DFT results

SrPtIn [No. 157], tin-on-indium substitution, 1 in every 9 substituted by PBEsol -> energy of substitution -0.28 eV
IGZO (InGaZnO4) [No. 160], lead-on-indium substitution, 1 in every 4 substituted by PBEsol -> energy of substitution 2.28 eV
Nb3B4 [C2/m], C substituting for B (3-fold site), 1 in 20 by MACE-MPA-0 (machine-learned potential) -> energy of substitution 1.98 eV
Mg4SeTe3 [R3m], Br substituting for Se, 1 in 4 by AM05 (remark: doubtful: it includes the strain energy of another functional's geometry) -> energy of substitution 1.43 eV
PtPd6Au [No. 123], nickel-on-platinum substitution, 1 in every 4 substituted by HSE06 (remark: doubtful: it includes the strain energy of another functional's geometry) -> energy of substitution -1.96 eV
yttrium hexaboride (YB6) [No. 221], phosphorus-on-boron substitution, 1 in every 48 substituted by r2SCAN+D3(BJ)-ATM+SOC (remark: doubtful: it includes the strain energy of another functional's geometry) -> energy of substitution 3.54 eV
Ba4Ta2O9 [No. 176], bromine-on-oxygen substitution (4-fold site), 1 in every 18 substituted by PBEsol -> energy of substitution 3.17 eV
SrMgPdAg [No. 160], platinum-on-palladium substitution, 1 in every 8 substituted by r2SCAN+rVV10 -> energy of substitution -0.50 eV
ferroelectric lithium niobate, lanthanum-on-niobium substitution, 1 in every 8 substituted by PET-OMat-S (machine-learned potential) -> energy of substitution 3.31 eV
WAl5 [No. 182], bismuth-on-aluminum substitution (site 3 of 3), 1 in every 30 substituted by HSE06 -> energy of substitution 3.02 eV
NbPt2 [Immm], Ag substituting for Nb, 1 in 9 by PET-MAD-S 1.6 (machine-learned potential) -> energy of substitution 2.43 eV
SrAgCuSi2 [No. 119], lead-on-silicon substitution, 1 in every 10 substituted by HSE06 -> energy of substitution 0.44 eV
titanium (Ti) [No. 191], substitutional rhenium (11-fold site), 1 in every 36 substituted by PET-MAD-S 1.6 (machine-learned potential) -> energy of substitution -0.46 eV
Ti2FePt2CuAl2 [No. 115], lithium-on-copper substitution, 1 in every 4 substituted by r2SCAN+rVV10 (remark: doubtful: it includes the strain energy of another functional's geometry) -> energy of substitution -0.35 eV
Mg6RhAg [No. 12], zinc-on-magnesium substitution (13-fold site), 1 in every 24 substituted by r2SCAN -> energy of substitution 0.17 eV
V4Al5 [No. 139], niobium-on-vanadium substitution, 1 in every 12 substituted by PET-OMat-S (machine-learned potential) -> energy of substitution -0.12 eV
trititanium aluminide (Ti3Al) [No. 194], nickel-on-titanium substitution, 1 in every 18 substituted by MS-PBEl (remark: doubtful: it includes the strain energy of another functional's geometry) -> energy of substitution 0.42 eV
Ag2HgGeSe2Te2 [No. 5], cadmium-on-mercury substitution, 1 in every 4 substituted by rMS-RPBEl (remark: doubtful: it includes the strain energy of another functional's geometry) -> energy of substitution -0.57 eV
Rh2Al5 [No. 194], zinc-on-aluminum substitution (next to 8 Al and 4 Rh), 1 in every 20 substituted by PBEsol -> energy of substitution 0.55 eV
Sr2Pt3AuSi4 [No. 115], mercury-on-gold substitution, 1 in every 4 substituted by PBEsol -> energy of substitution 0.78 eV
In4AlAs5 [No. 82], mercury-on-indium substitution, 1 in every 16 substituted by vdW-DF-cx (remark: doubtful: it includes the strain energy of another functional's geometry) -> energy of substitution 1.03 eV
double perovskite Ba2InSbO6, gallium-on-indium substitution, 1 in every 4 substituted by PET-OMat-S (machine-learned potential) -> energy of substitution -0.02 eV
GaBNP, germanium-on-gallium substitution in a sheet, 1 in every 8 substituted by LDA (remark: doubtful: it includes the strain energy of another functional's geometry) -> energy of substitution 1.41 eV
Cu3AsS4 [I-42m], Au substituting for As, 1 in 4 by r2SCAN+SOC (remark: doubtful: it includes the strain energy of another functional's geometry) -> energy of substitution 0.99 eV